First-principles data

harmonic transition-state theory on rev-vdW-DF2 run on NO* dissociation to N* + O* on Al-terminated ZrAl3(110) (D0₂₃ structure) (remark: this method missed its lab check on barriers) finished: log10 of the forward rate constant in s⁻¹ at 200 °C = 11.9, log10 of the forward rate constant in s⁻¹ at 300 °C = 12.1, log10 of the forward rate constant in s⁻¹ at 400 °C = 12.3, base-10 logarithm of the per-site reverse rate constant in s⁻¹ at 300 °C and unit coverages = -18.3
harmonic transition-state theory on optB88-vdW//rev-vdW-DF2 run on CHCHCHCHC* → CCHCHCHC* + H* on Pt(111) (remark: the same calculation in rev-vdW-DF2 missed its lab check on barriers) finished: log10 of the forward rate constant in s⁻¹ at 200 °C = 8.1, log10 of the forward rate constant in s⁻¹ at 300 °C = 9.1, log10 of the forward rate constant in s⁻¹ at 400 °C = 9.9, base-10 logarithm of the per-site reverse rate constant in s⁻¹ at 300 °C and unit coverages = 5.1
harmonic transition-state theory on optB88-vdW//rev-vdW-DF2 run on elementary step N2O* → N2* + O* on O-covered Ir(111) with 9.7 preadsorbed O atoms per nm², A = 1.03 nm² (remark: the same calculation in rev-vdW-DF2 missed its lab check on clean surfaces' barriers; the layer rearranges into a higher form than its reference, and a lower one may exist; the search may have missed a lower arrangement of the layer) finished: log10 of the forward rate constant in s⁻¹ at 200 °C = 2.6, log10 of the forward rate constant in s⁻¹ at 300 °C = 4.0, log10 of the forward rate constant in s⁻¹ at 400 °C = 5.0, base-10 logarithm of the per-site reverse rate constant in s⁻¹ at 300 °C and unit coverages = -6.0, log10 of the reactive sticking probability at 300 °C, assuming no blocking by the layer = -7.8
harmonic transition-state theory on rev-vdW-DF2 run on HCl* decomposition into Cl* and H* on the Si-terminated (10-12) surface of NbSi2 precovered with 13.7 F atoms per nm², A = 1.53 nm² (remark: this method missed its lab check on clean surfaces' barriers; the surface itself rearranges; the layer rearranges into a higher form than its reference, and a lower one may exist; may include a further rebuilding of the surface) finished: log10 of the forward rate constant in s⁻¹ at 200 °C = 7.3, log10 of the forward rate constant in s⁻¹ at 300 °C = 7.9, log10 of the forward rate constant in s⁻¹ at 400 °C = 8.3, base-10 logarithm of the per-site reverse rate constant in s⁻¹ at 300 °C and unit coverages = 2.4
harmonic transition-state theory on optB88-vdW//rev-vdW-DF2 run on TiSi2(131) surface step SiI2N(CH3)2(ad) → SiIN(CH3)2(ad) + I(ad) (Strukturbericht C54, Si/Ti-terminated, cell edges a < b < c) (remark: the same calculation in rev-vdW-DF2 missed its lab check on barriers; an adsorbate has partly split; no saddle was found on the path) finished: log10 of the forward rate constant in s⁻¹ at 200 °C = 12.9, log10 of the forward rate constant in s⁻¹ at 300 °C = 13.0, log10 of the forward rate constant in s⁻¹ at 400 °C = 13.0
harmonic transition-state theory on r²SCAN+rVV10//rev-vdW-DF2 run on reaction Pt(CH3)2(CO)2* → Pt(CH3)2(CO)* + CO* on Si-terminated PtSi(011) (axes b < a < c) precovered with 15.8 Si per nm², A = 1.58 nm² (remark: the same calculation in rev-vdW-DF2 missed its lab check on clean surfaces' barriers; the surface itself rearranges; the search may have missed a lower arrangement of the layer; may be too fast, as any rise to the separated fragments isn't counted) finished: log10 of the forward rate constant in s⁻¹ at 200 °C = 8.7, log10 of the forward rate constant in s⁻¹ at 300 °C = 9.6, log10 of the forward rate constant in s⁻¹ at 400 °C = 10.3, log10 of the reaction probability per gas-surface collision at 300 °C = 0.0
harmonic transition-state theory on RPBE//rev-vdW-DF2 run on AlCl3* dissociation to AlCl2* and Cl* on the Al/Sc-terminated Al3Sc(111) surface with 10.3 preadsorbed Sc atoms per nm², A = 1.16 nm² (remark: the program warned about an electronic state; an adsorbed state may be short-lived; it may split as it lands; the surface itself rearranges; may be too fast, as any rise to the separated fragments isn't counted) finished: log10 of the forward rate constant in s⁻¹ at 200 °C = 11.9, log10 of the forward rate constant in s⁻¹ at 300 °C = 12.1, log10 of the forward rate constant in s⁻¹ at 400 °C = 12.2
harmonic transition-state theory on r²SCAN+rVV10//rev-vdW-DF2 run on reaction Ru(PhEt)(chd)* + O* → Ru(cyclo[C(CH2CH2)CHCHCHCHCH])(chd)* + OH* on Ru(10-15), PhEt: ethylbenzene, chd: 1,3-cyclohexadiene (remark: the same calculation in rev-vdW-DF2 missed its lab check on barriers; a bond is so stretched that an adsorbate may be little more than its pieces; an adsorbate's ring lies on the surface, and has nearly left its metal) finished: log10 of the forward rate coefficient in s⁻¹ per surface site at 200 °C, for unit coverages of the reactants = -5.2, log10 of the forward rate coefficient in s⁻¹ per surface site at 300 °C, for unit coverages of the reactants = -2.3, log10 of the forward rate coefficient in s⁻¹ per surface site at 400 °C, for unit coverages of the reactants = -0.2
harmonic transition-state theory on rev-vdW-DF2 run on reaction Ru(acac)* + H* → Ru* + Hacac* on Al/Ru-terminated RuAl(110), Hacac: acetylacetone (enol), acac: acetylacetonate (remark: this method missed its lab check on barriers; the saddle is only one stage's, and another may be higher; a much lower path may exist; DFT didn't follow the whole path) finished: log10 of the forward rate coefficient in s⁻¹ per surface site at 200 °C, for unit coverages of the reactants = -8.0, log10 of the forward rate coefficient in s⁻¹ per surface site at 300 °C, for unit coverages of the reactants = -4.4, log10 of the forward rate coefficient in s⁻¹ per surface site at 400 °C, for unit coverages of the reactants = -1.8, base-10 logarithm of the per-site reverse rate constant in s⁻¹ at 300 °C and unit coverages = 3.7
harmonic transition-state theory on RPBE//rev-vdW-DF2 run on *AlH(CH3)2Cl + *NiCl → *AlH(CH3)Cl + *Ni(CH3)Cl on Al-terminated NiAl(100) (remark: a bond is so stretched that an adsorbate may be little more than its pieces) finished: log10 of the forward rate coefficient in s⁻¹ per surface site at 200 °C, for unit coverages of the reactants = 5.9, log10 of the forward rate coefficient in s⁻¹ per surface site at 300 °C, for unit coverages of the reactants = 7.1, log10 of the forward rate coefficient in s⁻¹ per surface site at 400 °C, for unit coverages of the reactants = 7.9
harmonic transition-state theory on RPBE//rev-vdW-DF2 run on H-elimination step cyclo[C(CCH2)CHCHCHCH]* → cyclo[C(CCH2)CCHCHCH]* + H* on a CoSi2(110) slab with Co/Si termination finished: log10 of the forward rate constant in s⁻¹ at 200 °C = 9.7, log10 of the forward rate constant in s⁻¹ at 300 °C = 10.5, log10 of the forward rate constant in s⁻¹ at 400 °C = 11.1, base-10 logarithm of the per-site reverse rate constant in s⁻¹ at 300 °C and unit coverages = 7.2, log10 of the reaction probability per gas-surface collision at 300 °C = 0.0
harmonic transition-state theory on rev-vdW-DF2 run on reaction TiCpCl3* + H* → TiCl3* + CpH* on Si/Ti-terminated Ti5Si3(0001) (remark: this method missed its lab check on barriers; the program warned about an electronic state; a much lower path may exist; DFT didn't follow the whole path) finished: log10 of the forward rate coefficient in s⁻¹ per surface site at 200 °C, for unit coverages of the reactants = -14.2, log10 of the forward rate coefficient in s⁻¹ per surface site at 300 °C, for unit coverages of the reactants = -9.4, log10 of the forward rate coefficient in s⁻¹ per surface site at 400 °C, for unit coverages of the reactants = -6.0, base-10 logarithm of the per-site reverse rate constant in s⁻¹ at 300 °C and unit coverages = -13.8
harmonic transition-state theory on rev-vdW-DF2 run on reaction C6H6* → CHCHCHCHCHCH* on Rh(100) (remark: this method missed its lab check on barriers) finished: log10 of the forward rate constant in s⁻¹ at 200 °C = -3.7, log10 of the forward rate constant in s⁻¹ at 300 °C = -0.8, log10 of the forward rate constant in s⁻¹ at 400 °C = 1.2, log10 of the reverse rate constant in s⁻¹ at 300 °C = 5.6, log10 of the reaction probability per gas-surface collision at 300 °C = 0.0
harmonic transition-state theory on rev-vdW-DF2 run on reaction HfCpCl* → Hf(Cp)* + Cl* on Si-terminated HfSi(210) (axes b < c < a) (remark: this method missed its lab check on barriers) finished: log10 of the forward rate constant in s⁻¹ at 200 °C = 0.0, log10 of the forward rate constant in s⁻¹ at 300 °C = 2.3, log10 of the forward rate constant in s⁻¹ at 400 °C = 4.0
harmonic transition-state theory on RPBE//rev-vdW-DF2 run on transfer of one hydrogen atom from CH2CH* to the surface, leaving C2H2*, on Al/Rh-terminated RhAl(110) at an initial coverage of 15.8 Al* per nm², A = 1.01 nm² (remark: the surface itself rearranges) finished: log10 of the forward rate constant in s⁻¹ at 200 °C = 2.7, log10 of the forward rate constant in s⁻¹ at 300 °C = 4.6, log10 of the forward rate constant in s⁻¹ at 400 °C = 5.9, base-10 logarithm of the per-site reverse rate constant in s⁻¹ at 300 °C and unit coverages = 7.9
harmonic transition-state theory on r²SCAN+rVV10//rev-vdW-DF2 run on reaction HfCp2(NH)* + H* → HfCp(NH)* + CpH* on Hf/N-terminated HfN(100) (remark: the same calculation in rev-vdW-DF2 missed its lab check on barriers; an adsorbate's ring lies on the surface, and has nearly left its metal; the saddle is only one stage's, and another may be higher; the barrier may be far too high, as the path may not begin at the reactant's lowest pose; DFT didn't follow the whole path) finished: log10 of the forward rate coefficient in s⁻¹ per surface site at 200 °C, for unit coverages of the reactants = -10.4, log10 of the forward rate coefficient in s⁻¹ per surface site at 300 °C, for unit coverages of the reactants = -6.4, log10 of the forward rate coefficient in s⁻¹ per surface site at 400 °C, for unit coverages of the reactants = -3.5
harmonic transition-state theory on optB88-vdW//rev-vdW-DF2 run on dissociation of adsorbed SiBr into adsorbed Br and adsorbed Si on the Si-terminated Mo5Si3(110) surface (remark: the same calculation in rev-vdW-DF2 missed its lab check on barriers) finished: log10 of the forward rate constant in s⁻¹ at 200 °C = 4.7, log10 of the forward rate constant in s⁻¹ at 300 °C = 6.1, log10 of the forward rate constant in s⁻¹ at 400 °C = 7.1, base-10 logarithm of the per-site reverse rate constant in s⁻¹ at 300 °C and unit coverages = 4.5
harmonic transition-state theory on RPBE//rev-vdW-DF2 run on reaction Mo(CH2CHCH2)Cp(CO)2* + O* → Mo(CH2CHCH2)Cp(CO)* + CO2* on Mo(111) (remark: the barrier may be far too high, as the path may not begin at the reactant's lowest pose; only an estimate, as no saddle converged) finished: log10 of the forward rate coefficient in s⁻¹ per surface site at 200 °C, for unit coverages of the reactants = -1.9, log10 of the forward rate coefficient in s⁻¹ per surface site at 300 °C, for unit coverages of the reactants = 0.9, log10 of the forward rate coefficient in s⁻¹ per surface site at 400 °C, for unit coverages of the reactants = 3.0
harmonic transition-state theory on r²SCAN+rVV10//rev-vdW-DF2 run on reaction Ni(iPr-amd)* + H* → Ni* + HiPr-amd* on Ni/Si-terminated NiSi(010) (axes b < a < c), HiPr-amd: N,N'-diisopropylacetamidine, iPr-amd: N,N'-diisopropylacetamidinate (remark: the same calculation in rev-vdW-DF2 missed its lab check on barriers) finished: log10 of the forward rate coefficient in s⁻¹ per surface site at 200 °C, for unit coverages of the reactants = -4.1, log10 of the forward rate coefficient in s⁻¹ per surface site at 300 °C, for unit coverages of the reactants = -1.1, log10 of the forward rate coefficient in s⁻¹ per surface site at 400 °C, for unit coverages of the reactants = 1.1, base-10 logarithm of the per-site reverse rate constant in s⁻¹ at 300 °C and unit coverages = 3.6
harmonic transition-state theory on rev-vdW-DF2 run on SiHCl3* → SiHCl2* + Cl* on Si-terminated TaSi2(10-12) with 11.8 Si/nm² preadsorbed, A = 1.53 nm² (remark: this method missed its lab check on clean surfaces' barriers) finished: log10 of the forward rate constant in s⁻¹ at 200 °C = 6.1, log10 of the forward rate constant in s⁻¹ at 300 °C = 7.2, log10 of the forward rate constant in s⁻¹ at 400 °C = 7.9, base-10 logarithm of the per-site reverse rate constant in s⁻¹ at 300 °C and unit coverages = -1.9, log10 of the reaction probability per gas-surface collision at 300 °C = -4.8
harmonic transition-state theory on optB88-vdW//rev-vdW-DF2 run on surface reaction MoCl(a) → Mo(a) + Cl(a) over Si-terminated Mo3Si(110) precovered by Si at 5.9 per nm², A = 1.35 nm² (remark: the same calculation in rev-vdW-DF2 missed its lab check on clean surfaces' barriers; the surface itself rearranges) finished: log10 of the forward rate constant in s⁻¹ at 200 °C = 9.4, log10 of the forward rate constant in s⁻¹ at 300 °C = 9.9, log10 of the forward rate constant in s⁻¹ at 400 °C = 10.2
harmonic transition-state theory on r²SCAN+rVV10//rev-vdW-DF2 run on reaction Al(iPr-amd)I2* → AlI2* + iPr-amd* on Al/Cu-terminated η2-CuAl(001) (axes b < c < a), iPr-amd: N,N'-diisopropylacetamidinate (remark: the same calculation in rev-vdW-DF2 missed its lab check on barriers) finished: log10 of the forward rate constant in s⁻¹ at 200 °C = 7.8, log10 of the forward rate constant in s⁻¹ at 300 °C = 8.6, log10 of the forward rate constant in s⁻¹ at 400 °C = 9.2, base-10 logarithm of the per-site reverse rate constant in s⁻¹ at 300 °C and unit coverages = 6.9, log10 of the reaction probability per gas-surface collision at 300 °C = 0.0
harmonic transition-state theory on RPBE//rev-vdW-DF2 run on TiSi(210) surface step from Si2H6* + I* to SiH3SiH2* + HI* (reaction on the Si-terminated slab, bulk cell b < c < a) (remark: an adsorbate has partly split; only an estimate, as no saddle converged) finished: log10 of the forward rate coefficient in s⁻¹ per surface site at 200 °C, for unit coverages of the reactants = 0.2, log10 of the forward rate coefficient in s⁻¹ per surface site at 300 °C, for unit coverages of the reactants = 2.6, log10 of the forward rate coefficient in s⁻¹ per surface site at 400 °C, for unit coverages of the reactants = 4.3
harmonic transition-state theory on rev-vdW-DF2 run on the reaction Si3H8* → SiH3SiH2* + SiH3* on Si-terminated MnP-type RhSi(011) (axes b < a < c) precovered with 4.4 CH2CHCH2 per nm², 1.58 nm² cell (remark: this method missed its lab check on clean surfaces' barriers; no saddle, and the path may rise further) finished: log10 of the forward rate constant in s⁻¹ at 200 °C = -15.4, log10 of the forward rate constant in s⁻¹ at 300 °C = -10.2, log10 of the forward rate constant in s⁻¹ at 400 °C = -6.6, log10 of the reactive sticking probability at 300 °C, assuming no blocking by the layer = -23.3